When Li2Y2NpS6 (#12) is calculated with DFT-r2SCAN, the a-axis hole mass mh,a is 7.5 m_0, the effective mass of holes in the b direction is 17 m_0 and the mh* (⊥ ab plane) is 27 m_0.
We ran r2SCAN+rVV10 on LiBaSbSe3 (#55) and found that its effective mass of holes in the b direction is 1.2 m_0, its a-axis hole mass mh,a is 1.9 m_0 and its c-axis hole effective mass is 36 m_0.
When BaHoCuTe3 (#63) is calculated with r2SCAN+rVV10, the a-axis hole mass mh,a is 0.26 m_0, the c-axis hole effective mass is 0.68 m_0 and the effective mass of holes in the b direction is 0.82 m_0.
When ScV(PO4)2 (#12) is calculated with r2SCAN+U, the effective mass of holes at 4° to the bc-plane normal is 8.4 m_0 and the effective mass of holes in the b direction is 16 m_0.
When RbK3As2O5 (#8) is calculated with DFT-r2SCAN, the hole effective mass at 16° from the a axis is 2.9 m_0, the hole effective mass at 16° from the c* axis is 5.4 m_0 and the effective mass of holes in the b direction is 9.7 m_0.
When C11H12OS2 (P-1) is calculated with r2SCAN+rVV10, the hole effective mass at 27° from the a axis is 5.4 m_0, the hole eff. mass (9° from [1−10]) is 7.6 m_0 and the hole band mass in a direction inclined at 19° to [001] is 27 m_0.
When GdHBrCl (#187) is calculated with r2SCAN+rVV10, the hole eff. mass (ab plane) is 2.3 m_0 and the c-axis hole effective mass is 8.7 m_0.
We ran r2SCAN+rVV10 on BiAsSe3 (#11) and found that its hole effective mass at 9° from the c* axis is 0.39 m_0, its effective mass of holes in the b direction is 0.66 m_0 and its hole effective mass at 9° from the a axis is 2.3 m_0.
When NaGaSn2F8 (P-1) is calculated with DFT-r2SCAN, the hole band mass in a direction inclined at 10° to [001] is 0.64 m_0, the effective mass of holes at 13° to the ac-plane normal is 1.9 m_0 and the effective mass of holes at 12° to the bc-plane normal is 20 m_0.
We ran r2SCAN+rVV10 on C7H5N (#15) and found that its hole effective mass at 12° from the c* axis is 2.0 m_0, its effective mass of holes in the b direction is 2.0 m_0 and its hole effective mass at 12° from the a axis is 8.4 m_0.
We ran r2SCAN+rVV10 on Na2AgCaBr5 (#36) and found that its c-axis hole effective mass is 2.8 m_0, its a-axis hole mass mh,a is 3.0 m_0 and its effective mass of holes in the b direction is 35 m_0.
We ran r2SCAN+U on LiRaVF6 (#5) and found that its hole eff. mass (12° from [10−1]) is 28 m_0.
When MgCr2O6 (#12) is calculated with r2SCAN+U, the effective mass of holes in the b direction is 1.5 m_0 and the a-axis hole mass mh,a is 8.1 m_0.
When C17H23Cl2N3O2Zn (#1) is calculated with r2SCAN+rVV10, the hole effective mass at 4° from the a axis is 2.3 m_0 and the hole effective mass at 16° from the b axis is 13 m_0.
We ran DFT-r2SCAN on YbSbO3 (#148) and found that its hole eff. mass (ab plane) is 7.8 m_0 and its c-axis hole effective mass is 1.2 m_0.
When C6H8Cl2CuN4 (#2) is calculated with r2SCAN+rVV10, the a-axis hole mass mh,a is 1.0 m_0.
When YMoN3 (Ama2) is calculated with DFT-r2SCAN, the a-axis hole mass mh,a is 0.39 m_0, the effective mass of holes in the b direction is 4.7 m_0 and the c-axis hole effective mass is 8.9 m_0.
When AgMnO2 (#63) is calculated with r2SCAN+U, the c-axis hole effective mass is 1.9 m_0, the effective mass of holes in the b direction is 1.9 m_0 and the a-axis hole mass mh,a is 3.7 m_0.
We ran DFT-r2SCAN on Er2Mo3O10(SeO3)2·H2O (#11) and found that its a-axis hole mass mh,a is 2.9 m_0 and its effective mass of holes in the b direction is 3.5 m_0.
We ran DFT-r2SCAN on LiAg2SbCl6 (#146) and found that its hole eff. mass (ab plane) is 4.9 m_0 and its c-axis hole effective mass is 5.6 m_0.
We ran DFT-r2SCAN on CsRhF6 (#148) and found that its c-axis hole effective mass is 12 m_0.
When KMn2O(HPO4)(PO4) (#11) is calculated with r2SCAN+U, the effective mass of holes in the b direction is 1.3 m_0, the hole band mass in a direction inclined at 16° to [001] is 4.0 m_0 and the effective mass of holes at 16° to the bc-plane normal is 6.9 m_0.
We ran DFT-r2SCAN on Cu2HfSe3 (#12) and found that its effective mass of holes in the b direction is 0.36 m_0, its hole effective mass at 16° from the c* axis is 3.8 m_0 and its hole effective mass at 16° from the a axis is 10 m_0.
We ran DFT-r2SCAN on Bi2PaMoO8 (Cmmm) and found that its effective mass of holes in the b direction is 0.82 m_0, its c-axis hole effective mass is 2.2 m_0 and its a-axis hole mass mh,a is 15 m_0.